When a neutral vacancy on the Nb sublattice (site 4 of 4) in tantalum niobium nitride TaNb7N5 (Amm2, No. 38) (26-atom host supercell, chemical potentials taken from the elemental phases) is calculated with BEEF-vdW (remark: doubtful: it includes the strain energy of another functional's geometry), the formation energy is 2.10 eV.
We ran DFT-r2SCAN on the (001) surface of Ti2AlO5 (Cmcm) (14.5 Å film) and found that its mean distance to the nearest neighbour is 1.857 Å, its distance between the film's outermost nuclei is 12.44 Å and its shortest distance between two atoms is 1.719 Å.